Simulation summary

Crystal & Space group & System & Theory & Result \\
\hline
BiNaO3 & No. 148 & constrained to the NaNbO3 lattice & DFT-PBEsol & mean NN distance 2.086 Å; ⟨d_NN⟩ (Bi site, 6-fold coordination) 2.092 Å \\
Sn2SeTe3 & P-6m2 & on the lattice of Mo2SeTe3 & rev-vdW-DF2 & mean NN distance 2.949 Å; ⟨d_NN⟩ (Sn site, 6-fold coordination) 2.988 Å \\
Al2Li2SiGe3O12 & No. 1 & +1.6% uniaxial deformation along [100], cell otherwise fixed & DFT-PBE & mean NN distance 1.768 Å; minimum distance from Ge to its nearest neighbors 1.717 Å; distance from Ge to its farthest first-shell neighbor 1.795 Å \\
TaS2 & - & sheet, +4% biaxial strain in its plane & DFT-PBEsol & mean NN distance 2.496 Å; z_max − z_min of the atomic positions 3.039 Å; minimum distance from S to its nearest neighbors 2.496 Å; distance from S to its farthest first-shell neighbor 2.496 Å \\
MoSnS4 & No. 10 & constrained to the SnMoSe4 lattice & r²SCAN+rVV10 & mean NN distance 2.472 Å; ⟨d_NN⟩ (S site, 3-fold coordination) 2.564 Å \\
PtNiGe2 & Pmc21 & -2.4% biaxial strain in the (001) plane, other dimensions held & DFT-PBE & mean NN distance 2.397 Å; minimum distance from Ge to its nearest neighbors 2.376 Å; distance from Ge to its farthest first-shell neighbor 2.892 Å \\
NiO & No. 123 & constrained to the SnO lattice & rev-vdW-DF2 & mean NN distance 1.923 Å; ⟨d_NN⟩ (Ni site, 4-fold coordination) 1.923 Å \\
InSbSeTe2 & - & 2D form, both in-plane lattice constants changed by +1% & DFT-PBE & mean NN distance 2.958 Å; z_max − z_min of the atomic positions 6.757 Å; minimum distance from Sb to its nearest neighbors 3.000 Å; distance from Sb to its farthest first-shell neighbor 3.036 Å \\